formula  case  functional  remark  result
SiO<sub>2</sub> layer on Si(001)  Si dangling bond (backed by three Si, a model of the Pb1 centre) with added S near the interface, distance from interface 2 into the Si: 0.7 Å  HSE06  one site in one model; the passivant also bonds to other atoms  net spin moment (charge state +1) 0.00 μB; length of the S atom's shortest bond, to Si (charge state +1) 2.154 Å; intrinsic atomic orbital (IAO) charge of the S atom (charge state +1) -0.37 e
S-substitutional H in freestanding ML 1T-ZrS<sub>2</sub>  -  HSE06  such sites, shapes and spins missed their lab check  net spin moment (charge +1) 0.0 μB; distance from the H atom to its nearest neighbour, Zr (charge +1) 2.29 Å; Bader charge of the H atom (charge +1) -0.65 e
N vacancy close to the SiO<sub>2</sub>/GaN interface for the two polar orientations of GaN  depth 3.9 Å in GaN, interface 1 = Ga-polar (0001) GaN meeting SiO<sub>2</sub>, 4 Ga nearest neighbours  HSE06  one site in one model  net spin moment (charge state +2) 1 μB; shortest distance across the vacancy, Ga-Ga (charge state +2) 3.48 Å; largest Hirshfeld spin of one atom, on Ga (charge state +2) 0.17 μB
Ge vacancy near the interface of pseudomorphic Si<sub>0.5</sub>Ge<sub>0.5</sub> on Si(001)  0.7 Å deep in Si<sub>0.5</sub>Ge<sub>0.5</sub> from interface 1, site coordinated by 1 Ge and 3 Si  HSE06  one site in one model  net spin moment (charge state -1) 1 μB; shortest distance across the vacancy, Si-Si (charge state -1) 3.25 Å; largest Hirshfeld spin of one atom, on Si (charge state -1) 0.23 μB
oxygen vacancy near the a-Al<sub>2</sub>O<sub>3</sub>/a-In<sub>3</sub>GaZn<sub>2</sub>O<sub>8</sub> interface  mixed Ga/In/Zn coordination (1/1/1), 2.8 Å inside a-In<sub>3</sub>GaZn<sub>2</sub>O<sub>8</sub> from interface 2  HSE06  one site in one model  net spin moment (charge state +2) 0.00 μB; shortest distance across the vacancy, Zn-In (charge state +2) 3.32 Å
P substitutional at the Te site of freestanding single-layer 2H-WTe<sub>2</sub>  -  HSE06  such sites, shapes and spins missed their lab check  net spin moment (charge -1) 0.0 μB; distance from the P atom to its nearest neighbour, W (charge -1) 2.44 Å; Bader charge of the P atom (charge -1) -0.71 e
oxygen vacancy near the a-Al<sub>2</sub>O<sub>3</sub>/a-InGaZnO<sub>4</sub> interface  5.1 Å from interface 2 in a-Al<sub>2</sub>O<sub>3</sub>, coordinated by 3 Al  HSE06  one site in one model  net spin moment (charge state +2) 0.00 μB; shortest distance across the vacancy, Al-Al (charge state +2) 2.89 Å
F adatom on a freestanding 1T-phase PtS<sub>2</sub> monolayer  -  HSE06  such sites, shapes and spins missed their lab check  net spin moment (charge +1) 0.0 μB; distance from the F atom to its nearest neighbour, S (charge +1) 1.58 Å; height of the F atom above the sheet's outer atomic plane (charge +1) 1.41 Å; Bader charge of the F atom (charge +1) -0.67 e; net spin moment (charge 0) 1 μB; distance from the F atom to its nearest neighbour, S (charge 0) 1.65 Å
interstitial C near the interface of SiO2 on the polar faces of 4H-SiC  0.6 Å into the amorphous SiO2 from interface 2, the C face, (000-1), of 4H-SiC against SiO2, bonded to 1 C + 2 O at charge +2, bonded to 1 C + 1 H + 1 O + 1 Si at charge -2  HSE06  one site in one model  net spin moment (charge state +1) 1 μB; length of the C atom's shortest bond, to O (charge state +1) 1.194 Å; intrinsic atomic orbital (IAO) charge of the C atom (charge state +1) 0.17 e; largest Hirshfeld spin of one atom, on O (charge state +1) 0.32 μB
Ge on N's site in free-standing monolayer h-BN  -  HSE06  such sites, shapes and spins missed their lab check  net spin moment (charge +1) 0.0 μB; distance from the Ge atom to its nearest neighbour, B (charge +1) 2.07 Å; Bader charge of the Ge atom (charge +1) 0.39 e; net spin moment (charge 0) 1 μB; distance from the Ge atom to its nearest neighbour, B (charge 0) 2.00 Å; Bader charge of the Ge atom (charge 0) 0.26 e
H interstitial defect in the vicinity of the monoclinic HfO<sub>2</sub>(001)/a-SiO<sub>2</sub> interface  3.4 Å inside a-SiO<sub>2</sub> from interface 2, coordinated by 1 O (q = +1) or 1 Si (q = -1)  HSE06  one site in one model  net spin moment (charge state -1) 0.00 μB; length of the H atom's shortest bond, to Si (charge state -1) 1.46 Å; intrinsic atomic orbital (IAO) charge of the H atom (charge state -1) -0.17 e
O vacancy near the interface of amorphous HfO<sub>2</sub> on monolayer WS<sub>2</sub>  1.1 Å from interface 1 in a-HfO<sub>2</sub>, coordinated by 2 Hf  HSE06+D3(BJ)  one site in one model  net spin moment (charge state +1) 1 μB; shortest distance across the vacancy, Hf-Hf (charge state +1) 3.22 Å; largest Hirshfeld spin of one atom, on Hf (charge state +1) 0.37 μB
an S vacancy near the interface of amorphous SiO2 on monolayer MoS2  1.5 Å into the monolayer MoS2 from interface 2, at a site bonded to 3 Mo  HSE06+D3(BJ)  one site in one model; the defect moves or rebonds away from this site  net spin moment (charge state +2) 0.00 μB; shortest distance across the vacancy, Mo-Mo (charge state +2) 3.30 Å
Ge dangling bond (backed by two Ge and one O) with B in place of the Ge near the interface of Al2O3 on Ge(001)  0.8 Å inside the Ge from interface 1, where its top (001) surface meets Al<sub>2</sub>O<sub>3</sub>  HSE06  one site in one model; the defect moves or rebonds away from this site  net spin moment (charge state 0) 0.00 μB; length of the B atom's shortest bond, to O (charge state 0) 1.293 Å; intrinsic atomic orbital (IAO) charge of the B atom (charge state 0) 0.10 e
H-decorated O vacancy near the interface of amorphous HfO<sub>2</sub> on amorphous In<sub>2</sub>O<sub>3</sub>  6.5 Å from interface 1 on the amorphous In<sub>2</sub>O<sub>3</sub> side  HSE06  one site in one model  net spin moment (charge state +1) 0.00 μB; length of the H atom's shortest bond, to In (charge state +1) 2.011 Å; intrinsic atomic orbital (IAO) charge of the H atom (charge state +1) -0.22 e
an O vacancy with added H near the interface of amorphous HfO2 on amorphous InGa3Zn2O8  1.0 Å into the amorphous HfO2 from interface 1  HSE06  one site in one model  net spin moment (charge state +1) 0.00 μB; length of the H atom's shortest bond, to Hf (charge state +1) 1.981 Å; intrinsic atomic orbital (IAO) charge of the H atom (charge state +1) -0.34 e
Mn substitutional at the W site of freestanding single-layer 2H-WS<sub>2</sub>  -  HSE06  such sites, shapes and spins missed their lab check  net spin moment (charge -2) 3 μB; distance from the Mn atom to its nearest neighbour, S (charge -2) 2.32 Å; Bader charge of the Mn atom (charge -2) 1.20 e
W on Ga's site with added H near the interface of amorphous SiO2 on amorphous InGaZnO4  2.7 Å into the amorphous InGaZnO4 from interface 1  HSE06  one site in one model; the passivant doesn't stay bonded at the defect; its depth differs with its charge  net spin moment (charge state +4) 0.00 μB
Sb adatom on a freestanding 1T-phase SnSe<sub>2</sub> monolayer  -  HSE06  such sites, shapes and spins missed their lab check  net spin moment (charge +2) 1 μB; distance from the Sb atom to its nearest neighbour, Se (charge +2) 2.59 Å; height of the Sb atom above the sheet's outer atomic plane (charge +2) 1.58 Å; Bader charge of the Sb atom (charge +2) 1.05 e; net spin moment (charge +1) 0.0 μB; distance from the Sb atom to its nearest neighbour, Se (charge +1) 2.74 Å
Cu adatom on a freestanding 1T-phase HfS<sub>2</sub> monolayer  -  HSE06  such sites, shapes and spins missed their lab check  net spin moment (charge +1) 0.0 μB; distance from the Cu atom to its nearest neighbour, S (charge +1) 2.24 Å; height of the Cu atom above the sheet's outer atomic plane (charge +1) 0.67 Å; Bader charge of the Cu atom (charge +1) 0.51 e
Al on W's site in free-standing monolayer 2H-WSe2  -  HSE06  the spin is unsure; such sites, shapes and spins missed their lab check  net spin moment (charge +1) 2 μB; net spin moment (charge 0) 3 μB; net spin moment (charge -1) 2 μB
Sn-substitutional Si in freestanding ML 1T-SnS<sub>2</sub>  -  HSE06  such sites, shapes and spins missed their lab check  net spin moment (charge 0) 0.0 μB; distance from the Si atom to its nearest neighbour, S (charge 0) 2.36 Å; Bader charge of the Si atom (charge 0) 2.44 e
As dangling bond (backed by two Ga and one As) with added H near the interface of Al2O3 on As-terminated GaAs(001)  depth 1.2 Å in GaAs from interface 2, between its lower As-terminated (001) face and Al<sub>2</sub>O<sub>3</sub>  HSE06  one site in one model  net spin moment (charge state 0) 0.00 μB
Fe interstitial inside the layer of free-standing monolayer 2H-MoSe<sub>2</sub>  -  HSE06  the same atoms are lower as another defect; such sites, shapes and spins missed their lab check  net spin moment (charge +1) 3 μB; distance from the Fe atom to its nearest neighbour, Se (charge +1) 2.26 Å; height of the Fe atom above the sheet's outer atomic plane (charge +1) 0.07 Å; Bader charge of the Fe atom (charge +1) 0.41 e; net spin moment (charge 0) 4 μB; distance from the Fe atom to its nearest neighbour, Se (charge 0) 2.25 Å
interstitially incorporated H close to where the HfO<sub>2</sub>/SiO<sub>2</sub> stack meets a strained Si<sub>0.75</sub>Ge<sub>0.25</sub>(001) layer pseudomorphic to Si  0.6 Å into the amorphous SiO2 from interface 4, the lower (001) face of Si0.75Ge0.25 against SiO2, bonded to 2 Si at charge +1, bonded to 1 Si at charge -1  HSE06  one site in one model; its depth differs with its charge  net spin moment (charge state -1) 0.00 μB; length of the H atom's shortest bond, to Si (charge state -1) 1.562 Å; intrinsic atomic orbital (IAO) charge of the H atom (charge state -1) -0.23 e
O on S's site beside O on S's site across the layer in free-standing monolayer 2H-MoS2  -  HSE06  such sites, shapes and spins missed their lab check  net spin moment (charge 0) 0.0 μB
single S atom on freestanding graphene with one C monovacancy  TS geometry for crossing the membrane  r2SCAN+rVV10  -  net spin moment 0.00 μB
Si dangling bond (backed by three N) near the interface of SiO2 on Si3N4 (model 2)  2.3 Å from interface 1 on the amorphous Si<sub>3</sub>N<sub>4</sub> side  HSE06  one site in one model  net spin moment (charge state -1) 0.00 μB; length of the Si atom's shortest bond, to N (charge state -1) 1.787 Å; intrinsic atomic orbital (IAO) charge of the Si atom (charge state -1) 0.60 e
H interstitial at Si<sub>3</sub>N<sub>4</sub>/polar Al<sub>0.25</sub>Ga<sub>0.75</sub>N interfaces  1.7 Å into the amorphous Si3N4 from interface 1, the metal face, (0001), of Al0.25Ga0.75N against Si3N4, bonded to 1 N at charge +1, bonded to 1 Ga at charge -1  HSE06  one site in one model; the defect moves or rebonds away from this site  net spin moment (charge state +1) 0.00 μB; length of the H atom's shortest bond, to N (charge state +1) 1.037 Å; intrinsic atomic orbital (IAO) charge of the H atom (charge state +1) 0.31 e
one extra Li atom in amorphous SiC:H containing 42% H  charge q = +1, average of all cells  r²SCAN  the glass is a bond-switching model  net spin moment (at the transition state of migration) 0 μB; distance from Li to its nearest atom (at the transition state of migration) 1.81 Å; strain energy of the glass (at the transition state of migration) 0.00 eV
a Ge dangling bond (backed by three Si) near the interface of SiO2 on relaxed Si0.75Ge0.25(001)  0.6 Å into the Si0.75Ge0.25 from interface 2  HSE06  one site in one model  net spin moment (charge state +1) 0.00 μB; length of the Ge atom's shortest bond, to Si (charge state +1) 2.321 Å; intrinsic atomic orbital (IAO) charge of the Ge atom (charge state +1) 0.23 e
free-standing ML MoSi<sub>2</sub>N<sub>4</sub> with O incorporated on an interior N lattice site  -  HSE06  a carrier spreads over the cell; such sites, shapes and spins missed their lab check  net spin moment (charge 0) 1 μB; distance from the O atom to its nearest neighbour, Si (charge 0) 1.72 Å; Bader charge of the O atom (charge 0) -1.42 e